Calculated properties

| Crystal | Case | Functional | Remark | Result |
|---|---|---|---|---|
| a-InGaZnO (In:Ga:Zn = 2:1:1) | O atom (of a hydroxyl; neighbours Ga at 1.89 Å (which has 4 O), Zn at 2.04 Å (5 O); H at 1.005 Å; 1.0 Å from the defect) at interstitial H (charge +1; as a hydroxyl; nearest metals Zn at 2.3 Å, Ga at 2.4 Å, Zn at 2.9 Å, Zn at 3.0 Å and In at 3.0 Å) | r²SCAN with a full core hole | such values missed their lab check; a learned potential made the glass; the structure isn't a minimum in HSE06 | shift of the onset of the O K-edge absorption (relative to the same atom without the defect) 1.46 eV; shift of the centroid of the O K-edge absorption (relative to the same atom without the defect) 1.11 eV |
| a-InGaZnO4 (low density, 5.53 g/cc) | In atom (bonded to 5 O; to 6 O without the defect; 2.30 Å from the defect) at an O vacancy (charge +2; the missing O was bonded to 1 In and 2 Ga; nearest metals In at 2.3 Å, Ga at 2.5 Å, Zn at 2.9 Å, Ga at 3.1 Å and Ga at 3.5 Å) | r2SCAN meta-GGA | not checked against measurements; a learned potential made the glass; without the cell's charged background, about 0.2 eV higher per unit of positive charge; with the core hole its sign may differ | initial-state In 1s binding-energy shift (relative to its element's mean in the defect-free film) 0.28 eV; initial-state In 1s binding-energy shift (relative to the same atom without the defect) 0.33 eV |
| Ba2HfO4 member of the Ruddlesden-Popper homologous series | stress-free, space group I4/mmm, the ideal Ruddlesden-Popper cell's axes a ≤ b | GGA-PBEsol | - | lattice constant a 4.149 Å; lattice constant b 4.149 Å; lattice constant c 13.337 Å; volume per formula unit 114.80 Å³ |
| near-interface O vacancy with incorporated H in the Al2O3/Si(001) stack | 0.2 Å into the amorphous Al2O3 from interface 1, the upper (001) face of Si against Al2O3 | r2SCAN meta-GGA | one site in one model; not checked against measurements | binding energy (positive if bound) relative to interstitial H 6.4 Å into the amorphous Al2O3 (Fermi level at the VBM of Si) -0.15 eV; binding energy (positive if bound) relative to interstitial H 6.4 Å into the amorphous Al2O3 (Fermi level at mid-gap of Si) -0.15 eV |